First-principles data

We ran r²SCAN+rVV10 on Sr3ThTe7 (Imm2, No. 44) and found that its total DOS at the Fermi energy calculated with SOC is 0.27 per eV per atom. When C16H17BrClNO2 (P-1, No. 2) is calculated with r²SCAN + SOC, the valence-band spin splitting Δv is 0.00 meV, the linear-in-k valence-band spin-splitting parameter is 0.00 eV Å, the energy separation of the spin-split conduction bands is 0.00 meV and the linear spin-splitting coefficient of the conduction band is 0.00 eV Å. We ran r²SCAN+rVV10 shifted to the HSE06 gap on RbSCN (Pnma) and found that its refractive index along the a axis at 589 nm is 1.72, its refractive index n along [010] at λ = 589 nm is 1.50 and its refractive index for 589 nm light polarised parallel to the c-axis is 1.79. When Hf6InN (R-3, No. 148) is calculated with r²SCAN, the total DOS at the Fermi energy calculated with SOC is 0.75 per eV per atom.